Simulation summary

Compound, Symmetry, System, expt., Method, Remark, Formation energy [eV/atom]
Hg2SSe, P3m1, -, -, SCAN, doubtful: it includes the strain energy of another functional's geometry, -0.17
rhombohedral Cd₃Hg₂S₃Se₂, "R3m, rhombohedral", -, -, PBE+D3(BJ), doubtful: it includes the strain energy of another functional's geometry, -0.46
monoclinic SnSSe, "C2/m, monoclinic", -, -, GGA-PBEsol, doubtful: it includes the strain energy of another functional's geometry, -0.40
hexagonal FePd (iron palladium), "P6₃/mmc, hexagonal", -, -, MACE-MPA-0 (machine-learned potential), -, 0.02
tetragonal CuSnO₂, "P4mm, tetragonal", -, -, SevenNet-l3i5 (machine-learned potential), doubtful: it includes the strain energy of another functional's geometry, -0.85
monoclinic As₄S₃Se₃, "Cm, monoclinic", "2D slab, 1-layer", -, PBE+D3(BJ), -, -0.06
cuprite copper(I) oxide, -, -, formation enthalpy -39.8 kcal/mol (298 K), r²SCAN, doubtful, -0.51
monoclinic Mg₂Cd₃HgTe₆, "C2, monoclinic", -, -, GGA-PBEsol, -, -0.48
PdPtBr4, -, sheet, -, SevenNet-0 (machine-learned potential), doubtful: it relaxed to a cell whose proportions differ from the given one's by over 8%, -0.38
orthorhombic NbMoN₂, "Pmm2, orthorhombic", -, -, GGA-PBE, -, -0.73
orthorhombic W₂MoSi₆, "C222, orthorhombic", -, -, SevenNet-0 (machine-learned potential), -, -0.43
cubic KF (potassium fluoride), "Fm-3m, cubic", -, formation enthalpy -567.3 kJ/mol (298 K), r²SCAN, doubtful: it includes the strain energy of another functional's geometry, -2.92
monoclinic InGa₃Al₂P₆, "C2, monoclinic", -, -, r²SCAN+D3(BJ)-ATM, doubtful: it includes the strain energy of another functional's geometry, -0.55
orthorhombic SrRuO₃ (SRO), "Cmcm, orthorhombic", -, -, DFT-LDA, doubtful: it includes the strain energy of another functional's geometry, -2.16
monoclinic Ta₁₀NbV, "C2/m, monoclinic", -, -, PET-OMAD-S (machine-learned potential), -, 0.02
trigonal In₃AsSb₂, "P3m1, trigonal", -, -, PET-OMAD-S (machine-learned potential), -, -0.10
In3GaAl2N6, Cm, -, -, WC, doubtful: it includes the strain energy of another functional's geometry, -0.48
marcasite FeTe2, Pnnm, -, formation enthalpy -17.2 kcal/mol (298 K), r²SCAN, doubtful: it includes the strain energy of another functional's geometry, -0.07
orthorhombic Na₄ZnCdS₄, "I222, orthorhombic", -, -, PBEsol+D3(BJ), doubtful: it includes the strain energy of another functional's geometry, -1.02
lithium niobite (LiNbO₂), -, -, -, DFT-LDA, -, -2.75
rock-salt TaC, Fm-3m, -, "formation enthalpy -34.2 kcal/mol (NaCl type, 298 K)", r²SCAN, -, -0.73
orthorhombic CdHg₃I₈, "Pmm2, orthorhombic", -, -, DFT-LDA, -, -0.73
CuPt-ordered Ga₂PAs, "R3m, rhombohedral", -, -, TPSS, doubtful: it includes the strain energy of another functional's geometry, -0.37
WMo3S6Se2, Pm, -, -, DFT-LDA, doubtful: it includes the strain energy of another functional's geometry, -0.97